Calculated properties

According to HSE06 on r2SCAN geometries, an O atom (bonded to 3 In and 1 Zn; 3.85 Å from the defect) at an O vacancy holding two H (charge 0; as two H on metals; the missing O was bonded to 2 In and 1 Ga; nearest metals Ga at 1.7 Å, In at 2.0 Å, In at 2.4 Å, Ga at 3.3 Å and Zn at 3.8 Å) in reduced-density amorphous InGaZnO4 (ρ = 4.75 g cm⁻³) (remark: such values missed their lab check; a learned potential made the glass) has a ¹⁷O quadrupole coupling C_Q (eQV_zz/h) of 1.52 MHz.